Calculated properties

gas-phase reaction In(iPrCp) → In + iPrCp by a collision-limit estimate on ωB97M(2)//PBE0-D3(BJ) (remark: not checked against measurements; spin-orbit coupling is treated only roughly) -> maximum possible log10 k∞ at 200 °C, k∞ in s⁻¹ -17.7, maximum possible log10 k∞ at 300 °C, k∞ in s⁻¹ -11.6, maximum possible log10 k∞ at 400 °C, k∞ in s⁻¹ -7.4
gas-phase reaction InF3(NH2Me) → InF3 + MeNH2 by a collision-limit estimate on PBE0-D3(BJ) (remark: not checked against measurements) -> maximum possible log10 k∞ at 200 °C, k∞ in s⁻¹ 0.9, maximum possible log10 k∞ at 300 °C, k∞ in s⁻¹ 3.8, maximum possible log10 k∞ at 400 °C, k∞ in s⁻¹ 5.8
gas-phase reaction AlCl2(OH) → AlCl2 + OH by a collision-limit estimate on PBE0-D3(BJ) (remark: not checked against measurements) -> maximum possible log10 k∞ at 200 °C, k∞ in s⁻¹ -37.9, maximum possible log10 k∞ at 300 °C, k∞ in s⁻¹ -28.2, maximum possible log10 k∞ at 400 °C, k∞ in s⁻¹ -21.4
gas-phase reaction PH2(OH) → PH2 + OH by a collision-limit estimate on ωB97M-V//PBE0-D3(BJ) (remark: not checked against measurements) -> maximum possible log10 k∞ at 200 °C, k∞ in s⁻¹ -23.8, maximum possible log10 k∞ at 300 °C, k∞ in s⁻¹ -16.6, maximum possible log10 k∞ at 400 °C, k∞ in s⁻¹ -11.5
the gas-phase reaction Rh(Me-amd)(CO)2 → Rh(CO)2 + Me-amd, Me-amd: N,N'-dimethylacetamidinato by a collision-limit estimate on PBE0-D3(BJ) (remark: not checked against measurements) -> maximum possible log10 k∞ at 200 °C, k∞ in s⁻¹ -19.9, maximum possible log10 k∞ at 300 °C, k∞ in s⁻¹ -12.8, maximum possible log10 k∞ at 400 °C, k∞ in s⁻¹ -7.9
gas-phase reaction TiMeCl3 → TiMeCl2 + Cl by a collision-limit estimate on CCSD(T)//PBE0-D3(BJ) (remark: not checked against measurements) -> maximum possible log10 k∞ at 200 °C, k∞ in s⁻¹ -28.0, maximum possible log10 k∞ at 300 °C, k∞ in s⁻¹ -20.1, maximum possible log10 k∞ at 400 °C, k∞ in s⁻¹ -14.5
gas-phase reaction SeMeEt → SeMe + Et by a collision-limit estimate on ωB97M(2)//PBE0-D3(BJ) (remark: not checked against measurements) -> maximum possible log10 k∞ at 200 °C, k∞ in s⁻¹ -10.1, maximum possible log10 k∞ at 300 °C, k∞ in s⁻¹ -5.1, maximum possible log10 k∞ at 400 °C, k∞ in s⁻¹ -1.5
the gas-phase reaction SnH2(NMe2)2 → SnH2(NMe2) + NMe2 by a collision-limit estimate on CCSD(T)//PBE0-D3(BJ) (remark: not checked against measurements) -> maximum possible log10 k∞ at 200 °C, k∞ in s⁻¹ -7.7, maximum possible log10 k∞ at 300 °C, k∞ in s⁻¹ -2.9, maximum possible log10 k∞ at 400 °C, k∞ in s⁻¹ 0.5
gas-phase reaction MoCp(allyl)(CO)2 → MoCp(CO)2 + allyl by a collision-limit estimate on ωB97M(2)//PBE0-D3(BJ) (remark: not checked against measurements; a ground state's spin is unsure) -> maximum possible log10 k∞ at 200 °C, k∞ in s⁻¹ -19.4, maximum possible log10 k∞ at 300 °C, k∞ in s⁻¹ -12.4, maximum possible log10 k∞ at 400 °C, k∞ in s⁻¹ -7.6
gas-phase reaction AsCl2(NEt2) → AsCl2 + NEt2 by a collision-limit estimate on ωB97M(2)//PBE0-D3(BJ) (remark: not checked against measurements) -> maximum possible log10 k∞ at 200 °C, k∞ in s⁻¹ -8.7, maximum possible log10 k∞ at 300 °C, k∞ in s⁻¹ -3.8, maximum possible log10 k∞ at 400 °C, k∞ in s⁻¹ -0.3
the gas-phase reaction Mo(MeCp)(CO)2(NO) → Mo(CO)2(NO) + MeCp by a collision-limit estimate on CCSD(T)//PBE0-D3(BJ) (remark: not checked against measurements; a large T1 diagnostic; the program warned about an electronic state) -> maximum possible log10 k∞ at 200 °C, k∞ in s⁻¹ -38.1, maximum possible log10 k∞ at 300 °C, k∞ in s⁻¹ -27.7, maximum possible log10 k∞ at 400 °C, k∞ in s⁻¹ -20.5
gas-phase reaction WCp2H2 → WCp2H + H by a collision-limit estimate on ωB97M(2)//PBE0-D3(BJ) (remark: not checked against measurements) -> maximum possible log10 k∞ at 200 °C, k∞ in s⁻¹ -18.0, maximum possible log10 k∞ at 300 °C, k∞ in s⁻¹ -11.9, maximum possible log10 k∞ at 400 °C, k∞ in s⁻¹ -7.6
the gas-phase reaction Pd(C5Me5)2 → Pd(C5Me5) + C5Me5 by a collision-limit estimate on ωB97M(2)//PBE0-D3(BJ) (remark: not checked against measurements; far from the other functionals; a ground state's spin is unsure) -> maximum possible log10 k∞ at 200 °C, k∞ in s⁻¹ -10.9, maximum possible log10 k∞ at 300 °C, k∞ in s⁻¹ -5.1, maximum possible log10 k∞ at 400 °C, k∞ in s⁻¹ -1.1
gas-phase reaction PMe2(SH) → PMe2 + SH by a collision-limit estimate on CCSD(T)//PBE0-D3(BJ) (remark: not checked against measurements) -> maximum possible log10 k∞ at 200 °C, k∞ in s⁻¹ -13.8, maximum possible log10 k∞ at 300 °C, k∞ in s⁻¹ -8.3, maximum possible log10 k∞ at 400 °C, k∞ in s⁻¹ -4.5
gas-phase reaction Te(tBu)2 → Te(tBu) + tBu by a collision-limit estimate on ωB97M(2)//PBE0-D3(BJ) (remark: not checked against measurements; spin-orbit coupling is treated only roughly) -> maximum possible log10 k∞ at 200 °C, k∞ in s⁻¹ -1.9, maximum possible log10 k∞ at 300 °C, k∞ in s⁻¹ 2.0, maximum possible log10 k∞ at 400 °C, k∞ in s⁻¹ 4.7
gas-phase reaction ZrCpF3 → ZrCpF2 + F by a collision-limit estimate on r2SCAN-D4//PBE0-D3(BJ) (remark: not checked against measurements) -> maximum possible log10 k∞ at 200 °C, k∞ in s⁻¹ -50.8, maximum possible log10 k∞ at 300 °C, k∞ in s⁻¹ -38.8, maximum possible log10 k∞ at 400 °C, k∞ in s⁻¹ -30.4